| Crystal | Method | Remark | Log10 of the rate of crossing the barrier through the sheet in s⁻¹ (from where it lands, 25 °C) | Log10 of the rate of crossing the barrier through the sheet in s⁻¹ (from where it lands, 400 °C) |
|---|---|---|---|---|
| one O atom on free-standing graphene with a Stone-Wales defect | transition-state theory on HSE06-D3(BJ) on r2SCAN+rVV10 geometries | not checked against measurements; bonds of the sheet break open; only between two bound sites, not for getting free; rough, by a factor of ten or more; no tunnelling | -25.1 | -3.9 |